the reaction SiH* → H* + Si* on Ni-terminated δ-Ni2Si(100) (axes b < a < c)
functional: harmonic transition-state theory on r2SCAN+rVV10//rev-vdW-DF2
remark: the same calculation in rev-vdW-DF2 missed its lab check on barriers
log10(k_f/s⁻¹) at 200 °C: 10.7
log10(k_f/s⁻¹) at 300 °C: 11.1
log10(k_f/s⁻¹) at 400 °C: 11.5

the reaction Ir(EtCp)(cod)* → Ir(cyclo[C(CHCH3)CHCHCHCH])(cod)* + H* on Ir(111) precovered with 3.7 NH per nm², 1.61 nm² cell, cod: 1,5-cyclooctadiene
functional: harmonic transition-state theory on r2SCAN+rVV10//rev-vdW-DF2
remark: the same calculation in rev-vdW-DF2 missed its lab check on clean surfaces' barriers; the search may have missed a lower arrangement of the layer; may be too fast, as any rise to the separated fragments isn't counted
log10(k_f/s⁻¹) at 200 °C: 5.7
log10(k_f/s⁻¹) at 300 °C: 7.0
log10(k_f/s⁻¹) at 400 °C: 8.0